KLi2(OH)3 (space group P21/m, no. 11); r2SCAN+rVV10; energy of formation: -1.63 eV per atom
half-Heusler MgCuSn; DFT-r2SCAN; energy of formation: -0.19 eV per atom
RbGe3TaO9 (space group P-6c2, no. 188); DFT-r2SCAN; energy of formation: -2.21 eV per atom
Mg4Te3S (space group Pmn21, no. 31); r2SCAN+rVV10; energy of formation: -1.17 eV per atom
KYO2 (space group R-3m); DFT-r2SCAN; energy of formation: -3.02 eV per atom
K3Tb(PO4)2 (space group P21/m, no. 11); DFT-r2SCAN; energy of formation: -2.83 eV per atom
β-SiB3; DFT-r2SCAN; energy of formation: -0.04 eV per atom
Sr4V4O11 (space group Pm); r2SCAN+U; energy of formation: -2.87 eV per atom
La4Mn5Si4O22 (space group C2/m, no. 12); r2SCAN+U; energy of formation: -3.00 eV per atom
barium platinum arsenide (BaPtAs) (space group P213, no. 198); r2SCAN+rVV10; energy of formation: -1.15 eV per atom
K2Se2O7 (space group C2/c, no. 15); DFT-r2SCAN; energy of formation: -1.21 eV per atom
GaAlSe3 (space group Cc); r2SCAN+rVV10; energy of formation: -0.84 eV per atom